Computed values

formula; system; functional; remark; magnetic moment within the Cl's atomic spheres (at 8.76 fs) [μB]; magnetic moment within the Cl's atomic spheres (at 18.16 fs) [μB]; magnetic moment within the Cl's atomic spheres (at 26.5 fs) [μB]; magnetic moment within the Cl's atomic spheres (at 37.27 fs) [μB]; magnetic moment within the Cl's atomic spheres (at 48.99 fs) [μB]; magnetic moment within the Cl's atomic spheres (at 61.76 fs) [μB]
initially bare TiN(100), then modified (N replaced by 3 Cl: 2.8 per nm²); recoil ejection of Cl from the surface, PKA: outermost Cl with 2 Cl–Ti bonds to the surface, E_PKA = 6.832 eV, direction: outward normal, cell: 0.71 nm², temperature: 0 K, one trajectory; r2SCAN molecular dynamics; the fragment may still share charge with the slab where its flight was stopped; 0.00; 0.00; 0.00; 0.00; 0.00; 0.11